Simulation summary

compound & space group & theory & result \\
\hline
gamma-TiCu & P4/nmm & GGA-PBE & density of states within about 0.2 eV of the Fermi level 0.594 states/eV per atom; mean Fermi velocity 3.778 10⁵ m/s \\
Fe2Au7Cu19 & P4mm & GGA-PBE & largest spin moment on one atom 2.840 μB \\